First-principles data

* F-terminated bixbyite In2O3(111) (3.4 F nm⁻²), top In atom (originally bonded to 3 O and 3 F) carrying 1 OCH3 (the surface has 1 F fewer), periodic surface cell, 1.78 nm² in area: r²SCAN+rVV10 atomic charge of In from Bader analysis 2.00 e, Q_Bader(ligands, total) -0.64 e, displacement of the In atom away from the surface 0.01 Å, shortest bond distance from the In atom to the surface 2.11 Å, number of bonds still linking the In atom to the surface 5
* InF3(01-12) surface, top In atom (originally bonded to 6 F) carrying 1 py (py = pyridine), periodic surface cell, 1.17 nm² in area: r²SCAN+rVV10 atomic charge of In from Bader analysis 2.19 e, Q_Bader(ligands, total) 0.17 e, displacement of the In atom away from the surface 0.18 Å, shortest bond distance from the In atom to the surface 2.09 Å, number of bonds still linking the In atom to the surface 6
* clean GaN(10-10) surface under −3.0% in-plane strain, neutral In atom on Ga's site, slab model with a 1.24 nm² lateral cell: r²SCAN+rVV10 Bader charge of the In atom (in the top atomic layer) 1.48 e, Bader charge of the In atom (in the second atomic layer) 1.57 e, Bader charge of the In atom (in the third atomic layer) 1.58 e, Bader charge of the In atom (in the fourth atomic layer) 1.59 e, Bader charge of the In atom (in the sixth atomic layer) 1.59 e
* GeSi3 (P-4m2), In on Si's site, an ordered alloy, on the 2g site with 2 Si + 2 Ge neighbours at a mean 2.38 Å: r2SCAN (remark: may be far off, from a poor partition) QTAIM charge of the In atom with the defect in the 0 charge state 0.36 e, QTAIM charge of the In atom with the defect in the -1 charge state 0.34 e